DFT results

HSE06 gives rhombohedral Ga7Ag8SbO16 in R-3m, No. 166 a volume of 12.6 Å³ per atom.
r2SCAN gives SmNiIn in P-62m a formation energy of -0.53 eV per atom.